DFT results

With DFT (PBE), we obtain for a nanosheet of WS2 (biaxially strained in plane by -0.5%) a mean electron effective mass of 0.31 m_e.